Calculated properties

tetragonal Ba2CuAuO4 [P4/mmm]
functional: r²SCAN
mean on-site interatomic force constant (IFC) for Ba: 104 N/m
mean on-site interatomic force constant (IFC) for Cu: 205 N/m
mean on-site interatomic force constant (IFC) for Au: 228 N/m
mean on-site interatomic force constant (IFC) for O: 119 N/m

Sr5Co2N4 [P4/ncc]
functional: r²SCAN
mean on-site interatomic force constant (IFC) for Sr: 95 N/m
mean on-site interatomic force constant (IFC) for Co: 225 N/m
mean on-site interatomic force constant (IFC) for N: 150 N/m

monoclinic Y5Si4 [P21/c]
functional: r²SCAN
mean on-site interatomic force constant (IFC) for Y: 105 N/m
mean on-site interatomic force constant (IFC) for Si: 101 N/m

LaPO4 [P21/c]
functional: r²SCAN
mean on-site interatomic force constant (IFC) for La: 185 N/m
mean on-site interatomic force constant (IFC) for P: 1004 N/m
mean on-site interatomic force constant (IFC) for O: 324 N/m

orthorhombic RbGaH2 [Pnma]
functional: r²SCAN
mean on-site interatomic force constant (IFC) for Rb: 28 N/m
mean on-site interatomic force constant (IFC) for Ga: 178 N/m
mean on-site interatomic force constant (IFC) for H: 62 N/m

monoclinic Sr2Cu2ZrS5 [C2/m]
functional: r²SCAN
mean on-site interatomic force constant (IFC) for Sr: 70 N/m
mean on-site interatomic force constant (IFC) for Cu: 72 N/m
mean on-site interatomic force constant (IFC) for Zr: 129 N/m
mean on-site interatomic force constant (IFC) for S: 116 N/m

α-WC
functional: r²SCAN
mean on-site interatomic force constant (IFC) for W: 526 N/m
mean on-site interatomic force constant (IFC) for C: 291 N/m

tetragonal AuInSe2 [P42/m]
functional: r2SCAN+rVV10
mean on-site interatomic force constant (IFC) for Au: 114 N/m
mean on-site interatomic force constant (IFC) for In: 129 N/m
mean on-site interatomic force constant (IFC) for Se: 131 N/m

spinel Ni2GeO4
functional: r2SCAN+U
mean on-site interatomic force constant (IFC) for Ni: 224 N/m
mean on-site interatomic force constant (IFC) for Ge: 513 N/m
mean on-site interatomic force constant (IFC) for O: 245 N/m

Cr3B7O13Cl [F-43c]
functional: r2SCAN+U
mean on-site interatomic force constant (IFC) for Cr: 207 N/m
mean on-site interatomic force constant (IFC) for B: 531 N/m
mean on-site interatomic force constant (IFC) for O: 434 N/m
mean on-site interatomic force constant (IFC) for Cl: 28 N/m

monoclinic Cr2O(PO4) [C2/c]
functional: r2SCAN+U
mean on-site interatomic force constant (IFC) for Cr: 281 N/m
mean on-site interatomic force constant (IFC) for P: 995 N/m
mean on-site interatomic force constant (IFC) for O: 333 N/m

Mn2Ir [Cmcm]
functional: r²SCAN
mean on-site interatomic force constant (IFC) for Mn: 145 N/m
mean on-site interatomic force constant (IFC) for Ir: 180 N/m

NH4I [P4/nmm]
functional: r2SCAN+rVV10
mean on-site interatomic force constant (IFC) for N: 994 N/m
mean on-site interatomic force constant (IFC) for H: 248 N/m
mean on-site interatomic force constant (IFC) for I: 33 N/m

triclinic BaAl2(P2O7)2 [P-1]
functional: r²SCAN
mean on-site interatomic force constant (IFC) for Ba: 93 N/m
mean on-site interatomic force constant (IFC) for Al: 307 N/m
mean on-site interatomic force constant (IFC) for P: 1064 N/m
mean on-site interatomic force constant (IFC) for O: 393 N/m

orthorhombic Cs(NH3)NH2 [Pnma]
functional: r²SCAN
mean on-site interatomic force constant (IFC) for Cs: 33 N/m
mean on-site interatomic force constant (IFC) for N: 595 N/m
mean on-site interatomic force constant (IFC) for H: 247 N/m

monoclinic SiPN3 [P21]
functional: r²SCAN
mean on-site interatomic force constant (IFC) for Si: 598 N/m
mean on-site interatomic force constant (IFC) for P: 795 N/m
mean on-site interatomic force constant (IFC) for N: 488 N/m

triclinic Gd7CoI12 [P1]
functional: r2SCAN+rVV10
mean on-site interatomic force constant (IFC) for Gd: 101 N/m
mean on-site interatomic force constant (IFC) for Co: 160 N/m
mean on-site interatomic force constant (IFC) for I: 53 N/m

cubic CuBC4N4 [P-43m]
functional: r²SCAN
mean on-site interatomic force constant (IFC) for Cu: 101 N/m
mean on-site interatomic force constant (IFC) for B: 488 N/m
mean on-site interatomic force constant (IFC) for C: 822 N/m
mean on-site interatomic force constant (IFC) for N: 690 N/m

black dioptase (CuSiO3) [R-3]
functional: r²SCAN
mean on-site interatomic force constant (IFC) for Cu: 247 N/m
mean on-site interatomic force constant (IFC) for Si: 728 N/m
mean on-site interatomic force constant (IFC) for O: 342 N/m

spinel AgIn5S8
functional: r²SCAN
mean on-site interatomic force constant (IFC) for Ag: 57 N/m
mean on-site interatomic force constant (IFC) for In: 123 N/m
mean on-site interatomic force constant (IFC) for S: 120 N/m

SmAsO4 [I41/amd]
functional: r²SCAN
mean on-site interatomic force constant (IFC) for Sm: 236 N/m
mean on-site interatomic force constant (IFC) for As: 797 N/m
mean on-site interatomic force constant (IFC) for O: 263 N/m

Mg3CdS4 [P-43m]
functional: r²SCAN
mean on-site interatomic force constant (IFC) for Mg: 111 N/m
mean on-site interatomic force constant (IFC) for Cd: 100 N/m
mean on-site interatomic force constant (IFC) for S: 127 N/m

orthorhombic Na2CoSe2 [Ibam]
functional: r²SCAN
mean on-site interatomic force constant (IFC) for Na: 27 N/m
mean on-site interatomic force constant (IFC) for Co: 118 N/m
mean on-site interatomic force constant (IFC) for Se: 89 N/m

monoclinic ScNbO4 [C2/m]
functional: r²SCAN
mean on-site interatomic force constant (IFC) for Sc: 265 N/m
mean on-site interatomic force constant (IFC) for Nb: 550 N/m
mean on-site interatomic force constant (IFC) for O: 222 N/m

cubic Sc6Al2O [Fm-3m]
functional: r²SCAN
mean on-site interatomic force constant (IFC) for Sc: 95 N/m
mean on-site interatomic force constant (IFC) for Al: 82 N/m
mean on-site interatomic force constant (IFC) for O: 137 N/m

monoclinic EuTaO4 [P2/c]
functional: r²SCAN
mean on-site interatomic force constant (IFC) for Eu: 215 N/m
mean on-site interatomic force constant (IFC) for Ta: 558 N/m
mean on-site interatomic force constant (IFC) for O: 218 N/m

CsLiCl2 [P4/nmm]
functional: r2SCAN+rVV10
mean on-site interatomic force constant (IFC) for Cs: 33 N/m
mean on-site interatomic force constant (IFC) for Li: 34 N/m
mean on-site interatomic force constant (IFC) for Cl: 41 N/m

monoclinic SrGa2O4 [P21/c]
functional: r²SCAN
mean on-site interatomic force constant (IFC) for Sr: 106 N/m
mean on-site interatomic force constant (IFC) for Ga: 381 N/m
mean on-site interatomic force constant (IFC) for O: 231 N/m

orthorhombic Sr3V2H2O5 [Immm]
functional: r²SCAN
mean on-site interatomic force constant (IFC) for Sr: 118 N/m
mean on-site interatomic force constant (IFC) for V: 289 N/m
mean on-site interatomic force constant (IFC) for O: 160 N/m
mean on-site interatomic force constant (IFC) for H: 78 N/m

wurtzite CdTe
functional: r2SCAN+rVV10
mean on-site interatomic force constant (IFC) for Cd: 76 N/m
mean on-site interatomic force constant (IFC) for Te: 104 N/m

PdTe2 [P-3m1]
functional: r2SCAN+rVV10
mean on-site interatomic force constant (IFC) for Pd: 146 N/m
mean on-site interatomic force constant (IFC) for Te: 92 N/m

orthorhombic Ca5VN5 [Pbcm]
functional: r²SCAN
mean on-site interatomic force constant (IFC) for Ca: 129 N/m
mean on-site interatomic force constant (IFC) for V: 584 N/m
mean on-site interatomic force constant (IFC) for N: 183 N/m